ωB97M-V//ωB97X-D3(BJ) predicts that the gas-phase dissociative electron attachment e⁻ + BiI3 → BiI2 + I⁻ (remark: not checked against measurements) has a thermochemical threshold energy at 0 K of -1.14 eV.